Simulation summary

Formula & Space group & System & Method & Remark & Result \\
\hline
alpha-Ga2O3 & R-3c & Cu on Ga's site, neutral, 2 unpaired electrons, 1e20 defects/cm³, 300 K, relaxation-time approximation & r2SCAN + T-matrix and Boltzmann transport & this method missed its lab check; leaves out scattering by the defect's spin or reorientation & phonon frequency (below which 50% of the heat is carried) 2.6 THz; phonon mean free path (below which 50% of the heat is carried) 70 nm \\
polar orthorhombic (Pca21) Hf$_{0.5}$Zr$_{0.5}$O$_{2}$ with Al on 6.25% of the cation sites and W on 3.12% of the cation sites & - & stress-free, one quasi-random Zr15Hf14Al2WO64 cell, uniform polarization reversal with the polar and spacer layers swapping roles & HSE06 on r2SCAN+rVV10 geometries & another path to the same state is lower & calculated band gap (at the transition state) 4.28 eV \\
amorphous indium gallium zinc oxide with an atomic ratio of In:Ga:Zn = 5:1:6 & - & O vacancy with one H 2.7 Å away (charge 0; as H on metal; the missing O was bonded to 1 In and 3 Zn; the metals nearest to the vacant site are Zn at 1.9 Å, Zn at 2.0 Å, In at 2.2 Å, Zn at 2.2 Å and Zn at 3.1 Å) & LAK on r2SCAN geometries & not checked against measurements; a learned potential made the glass; it may ionize in a larger cell; this form is never the stable one in HSE06 & standard deviation of the whole ESR pattern from In, Ga and H hyperfine splittings 36.4 mT; standard deviation of the whole ESR pattern from In, Ga and H hyperfine splittings (without the nucleus that adds most) 26.6 mT; participation ratio of the spin (as a share of a cell of about 160 atoms) 0.096 \\
amorphous In-Ga oxide (In:Ga = 3:1) & - & O atom (bonded to 2 In and 1 Ga at 1.81 to 2.13 Å), defect-free, quenched sample 6 & HSE06 on r2SCAN geometries & such values missed their lab check; a learned potential made the glass & quadrupole coupling C_Q of ¹⁷O 5.55 MHz \\